Calculated properties

zirconium titanium silicide ZrTi3Si8 (space group C222) by PBE => volume 14.8 A^3/atom